1. ScTa₂Ga₄ (I4/mmm, #139): r²SCAN volume per atom 17.1 Å³/atom
2. HfPt₈ (I4/mmm, #139): GFN1-xTB (tight binding) volume per atom 18.1 Å³/atom
3. MgInBr₂Cl (P4/mmm, #123): HSE06 volume per atom 28.2 Å³/atom
4. Co₇In (Fm3̄m, #225): GGA-PBEsol electronic DOS in a window of about ±0.2 eV centered on the Fermi energy 1.553 states/eV per atom, spin polarization ratio near the Fermi energy -74.65 %, shear modulus (VRH average) 75.34 GPa, VRH-averaged elastic modulus E 200.4 GPa, elastic stiffness constant C11 250.0 GPa, elastic stiffness constant C12 169.2 GPa
5. HfCl₃Br (Pmn2₁, #31): rVV10 volume per atom 31.7 Å³/atom
6. ScLa2 (I4/mmm): HSE06 electronic DOS in a window of about ±0.2 eV centered on the Fermi energy 1.059 states/eV per atom
7. B11 TiAg (P4/nmm): r²SCAN lowest optical-branch frequency at the BZ center (negative for an imaginary mode) 90.64 1/cm
8. ordered Mg₀.₂₅Hg₀.₅Zn₀.₂₅Te (P4̄m2, #115): LDA elastic stiffness constant C33 58.61 GPa, elastic stiffness constant C44 20.84 GPa, VRH Poisson's ratio 0.348, polycrystalline longitudinal elastic wave velocity v_l 3.190 km s⁻¹, polycrystalline transverse sound velocity 1.540 km s⁻¹, Debye temperature derived from elastic moduli 163.5 K
9. 2H-GaS: optB88-vdW lowest optical-branch frequency at the BZ center (negative for an imaginary mode) 35.59 1/cm
10. Mg2AuAl3 (R-3m): GGA-PBEsol electronic DOS in a window of about ±0.2 eV centered on the Fermi energy 0.403 states/eV per atom, Drude plasma energy ħω_p averaged over directions 7.304 eV, in-plane Drude plasma frequency 7.498 eV, ω_p ∥ c 6.901 eV, orientation-averaged ρλ product 9.185 10⁻¹⁶ Ω m², ab-plane ρ × λ 8.629 10⁻¹⁶ Ω m²
11. HfTaGe (Fmmm): MACE-MPA-0 (machine-learned potential) lowest optical-branch frequency at the BZ center (negative for an imaginary mode) 64.07 1/cm
12. TiNbAs (P4/nmm, #129): r²SCAN crystal density 7.109 g/cm^3, mean nearest-neighbour distance 2.586 Å, lattice constant a 3.766 Å, lattice constant c 7.104 Å, average distance from the Ti site to its 5 nearest neighbors 2.678 Å
13. AgInSn₂ (P4/mmm, #123), +4.5% shear strain between [100] and [001]: r²SCAN lowest optical-branch frequency at the BZ center (negative for an imaginary mode) 21.62 1/cm
14. CaAgRhH₆ (F4̄3m, #216), +1.5% uniaxial strain along [001]: HSE06 calculated minimum direct band gap 4.635 eV
15. LiZnSbO₄ (I4̄, #82): MS-PBEl heat of formation -1.40 eV/atom
16. Sr₂CuInO₃S (P4/nmm, #129): r2SCAN+D3(BJ)-ATM CBM effective mass 0.27 m_0